Calculated properties

Rb2CdZn2S4 (C2/m), neutral Zn vacancy (VZn), supercell of 36 atoms by DFT-r2SCAN (remark: doubtful: the moment doesn't fit the electron count, so bands are partly filled on this k-mesh) -> net spin magnetization integrated over the cell 0.502 Bohr magnetons, largest single-site spin moment (m_max) 0.201 Bohr magnetons
Zr3Ti2S10 (C2/m), sheet, 1 layer by HISS (remark: doubtful) -> average electron effective mass 0.63 mₑ
(010)-oriented Rb2Au2SeTe surface (Amm2), 7.0-Å-thick slab by DFT-HSE06 -> average distance from each atom to its closest neighbor 2.807 Å, z_max − z_min of the slab's atomic positions 4.384 Å, closest atom–atom distance 2.446 Å
Na2AgCl3 (I4/mmm) by DFT-PBEsol -> formation energy from the elements -1.38 eV/atom